First-principles data

Within PBEsol, Al4NiPt2Ru (Cmmm) (+1% isotropic strain within the (010) plane) is found to have an average DOS within approximately ±0.2 eV of the Fermi level of 0.394 states/eV per atom, an elastic strain energy of 1.377 meV/atom and an average in-plane stress (σxx + σyy)/2 (tensile > 0) of 1.302 GPa.

Within WC, Au2Pd2AgNi (P3m1) (using the NiAgPd2In2 cell parameters) is found to have an average DOS within approximately ±0.2 eV of the Fermi level of 1.066 states/eV per atom, a spin polarization near the Fermi level of -56.88 % and a highest spin magnetic moment among all atomic sites of 0.449 μB.

Within LDA, AsTe (Fm-3m) (sheared by +1.2% between the [001] and [110] axes) is found to have an average DOS within approximately ±0.2 eV of the Fermi level of 0.495 states/eV per atom and a mean Fermi velocity ⟨vF⟩ of 15.76 10⁵ m/s.

Within rev-vdW-DF2, Mo4Al2Nb3 (P-3m1) is found to have an average DOS within approximately ±0.2 eV of the Fermi level of 0.654 states/eV per atom.

Within HSE06, BeZnPb2As4 (I-42m) (on the lattice of BeZnSn2As4) is found to have an average DOS within approximately ±0.2 eV of the Fermi level of 0.020 states/eV per atom.

MoV2CrO6 (R3) was studied in PBEsol, where its average DOS within approximately ±0.2 eV of the Fermi level equals 0.595 states/eV per atom, its spin polarization near the Fermi level equals -13.37 % and its highest spin magnetic moment among all atomic sites equals 2.077 μB.

Al3AgIn4 (P4/mmm) was studied in r2SCAN+SOC, where its average DOS within approximately ±0.2 eV of the Fermi level equals 0.367 states/eV per atom.

Sr (Im-3m) was studied in PBEsol, where its average DOS within approximately ±0.2 eV of the Fermi level equals 1.133 states/eV per atom, its mean Fermi velocity ⟨vF⟩ equals 2.943 10⁵ m/s, its Voigt–Reuss–Hill shear modulus equals 7.44 GPa, its Young's modulus E in the Hill approximation equals 18.75 GPa and its VRH Poisson's ratio equals 0.259. In the lab, Sr (fcc, Fm-3m) shows a shear modulus of 6.1 GPa, a Young's modulus of 15.69 GPa and a Poisson's ratio of 0.28 (polycrystal, derived from measured elastic moduli).

Within LDA, Ni4Al3 (I4/mmm) (using the Ti3Ni4 cell parameters) is found to have an average DOS within approximately ±0.2 eV of the Fermi level of 0.662 states/eV per atom.

FeNaP (P4/nmm) was studied in rSCAN, where its average DOS within approximately ±0.2 eV of the Fermi level equals 0.365 states/eV per atom.

Al4PtRu3 (Pmmm) was studied in r2SCAN-L, where its average DOS within approximately ±0.2 eV of the Fermi level equals 0.515 states/eV per atom.

Within AM05, In2Ca6O (Fm-3m) is found to have an average DOS within approximately ±0.2 eV of the Fermi level of 1.058 states/eV per atom.